Crystal  System  Theory  Remark  Transition-state energy (relative to the separated reactants) [eV]  Activation barrier (from the adsorbed state) [eV]
amorphous SiO2 surface with an OH density of 4.1 nm⁻²  reaction [CHO2]* + HfCl4 → Cl* + [CHO2]HfCl3 at a full inhibitor layer of HCOOH (bound by HCOOH + OH* → CHO2* + H2O; 4.1 per nm²), less one molecule per cell,, 1.45 nm² cell  r2SCAN+rVV10  not checked against measurements; an unconfirmed saddle; one patch of a glass that a learned potential made; the slab has a lower form  -0.38  0.81